First-principles data

K₂NaAs [P6₃/mmc]
functional: r2SCAN+SOC
VB spin splitting: 0.00 meV
valence-band linear Rashba/Dresselhaus spin-splitting coefficient: 0.00 eV Å
conduction-band spin splitting: 0.00 meV
CB spin-splitting coefficient α: 0.00 eV Å